Computed values

- rock-salt CaS (Fm-3m), (001) surface, 8.5 Å film: WC (remark: doubtful: it includes the strain energy of another functional's geometry) surface energy 0.49 J/m²
- 1T-RhTe2, (10-10) surface plane, 16.9-Å-thick slab: DFT (PBE) (remark: doubtful: it includes the strain energy of another functional's geometry) surface energy 0.63 J/m²
- CdZnSeTe (P3m1), (11-20) surface, 8.5 Å film: revPBE (remark: doubtful: it includes the strain energy of another functional's geometry) surface energy 0.05 J/m²
- PtNiCu2 (Pmm2), (110) surface, 6.3 Å film: MACE-MPA-0 (machine-learned potential) surface energy 1.38 J/m²
- CuPt-type InGaP2, (11-20) surface plane, 6.0-Å-thick slab: DFT (LDA) (remark: doubtful: it includes the strain energy of another functional's geometry) surface energy 0.88 J/m²
- SrCaPCl (P4/mmm, #123), (110) surface plane, 12.1-Å-thick slab: PBEsol+D3(BJ) (remark: doubtful: it includes the strain energy of another functional's geometry) surface energy 0.56 J/m²
- RuCo5 (C2/m, #12), (100) surface plane, 12.2-Å-thick slab: DFT (PBEsol) surface energy 2.58 J/m²
- Mn3Ir (P6_3/mmc, #194), (10-10) surface plane, 8.8-Å-thick slab: WC (remark: doubtful: it includes the strain energy of another functional's geometry) surface energy 3.10 J/m²
- As3P (R-3m, #166), (10-11) surface plane, 21.7-Å-thick slab: PET-OMAD-S (machine-learned potential) surface energy 0.32 J/m²
- Mo2CoS4 (C2/m), (100) surface, 11.3 Å film: DFT (r2SCAN) surface energy 2.52 J/m²
- Mo4Ag (Fmmm), (010) surface, 4.4 Å film: DFT (LDA) (remark: doubtful: it includes the strain energy of another functional's geometry) surface energy 2.50 J/m²
- Pb2SSe (R-3m, #166), (11-20) surface plane, 6.5-Å-thick slab: LAK (remark: doubtful: it includes the strain energy of another functional's geometry) surface energy 0.60 J/m²
- BaSi2 (P6/mmm, #191), (11-20) surface plane, 8.1-Å-thick slab: DFT (LDA) surface energy 0.59 J/m²
- AgCuAl2 (P4mm), (110) surface, 7.9 Å film: DFT (PBEsol) surface energy 1.19 J/m²
- L12 CdPt3, (111) surface plane, 4.6-Å-thick slab: DFT (PBEsol) surface energy 1.54 J/m²
- GeSiO4 (I4_1md, #109), (110) surface plane, 6.5-Å-thick slab: DFT (PBEsol) surface energy 1.14 J/m²
- TiO2 (Pnma), (001) surface, 9.1 Å film: PBE+rVV10L (remark: doubtful: it includes the strain energy of another functional's geometry) surface energy 0.81 J/m² [experiment: TiO2 (rutile, P42/mnm): mean surface energy = 2.2 J/m² (surface enthalpy)]
- alpha-WB (I41/amd), (110) surface, 5.5 Å film: DFT (PBEsol) surface energy 2.94 J/m²
- AlN (F-43m, #216), (110) surface plane, 10.8-Å-thick slab: DFT (PBEsol) surface energy 2.44 J/m²
- In2GaP3 (Imm2, #44), (010) surface plane, 6.1-Å-thick slab: DFT (LDA) surface energy 0.90 J/m²
- H4NBr phase IV, (110) surface plane, 11.2-Å-thick slab: PBE+D3(BJ) (remark: doubtful: it includes the strain energy of another functional's geometry) surface energy 0.26 J/m²
- CaMg (R-3m), (11-20) surface, 7.4 Å film: DFT (PBE) surface energy 0.49 J/m²
- rock-salt LuSe (Fm-3m, #225), (110) surface plane, 5.9-Å-thick slab: DFT (PBE) (remark: doubtful: it includes the strain energy of another functional's geometry) surface energy 0.74 J/m²
- MgZnO2 (C2/m, #12), (010) surface plane, 4.5-Å-thick slab: DFT (r2SCAN) surface energy 2.20 J/m²
- Ca2GaSn (Amm2, #38), (010) surface plane, 4.5-Å-thick slab: DFT (PBEsol) surface energy 0.84 J/m²
- CdZnTe2 (Cm, #8), (010) surface plane, 8.8-Å-thick slab: MACE-MPA-0+D3(BJ) (machine-learned potential) surface energy 0.35 J/m²
- PtNiZn2 (Pmmm, #47), (110) surface plane, 10.7-Å-thick slab: DFT (r2SCAN) (remark: doubtful: it includes the strain energy of another functional's geometry) surface energy 1.52 J/m²
- TaWMo (I4mm, #107), (110) surface plane, 4.5-Å-thick slab: PET-OMAD-S (machine-learned potential) surface energy 3.01 J/m²
- PdPtTe2 (R3m), (11-20) surface, 4.0 Å film: PET-OMAD-S (machine-learned potential) surface energy 0.64 J/m²
- Zr5CN4 (C2/m, #12), (100) surface plane, 9.3-Å-thick slab: DFT (r2SCAN) (remark: doubtful: it includes the strain energy of another functional's geometry) surface energy 2.70 J/m²
- LuNbO4 (P2_1, #4), (001) surface plane, 5.3-Å-thick slab: DFT (PBEsol) (remark: doubtful: it includes the strain energy of another functional's geometry) surface energy 1.93 J/m²
- HfTiCSi (Pmc2_1, #26), (010) surface plane, 4.8-Å-thick slab: DFT (LDA) (remark: doubtful: it includes the strain energy of another functional's geometry) surface energy 2.38 J/m²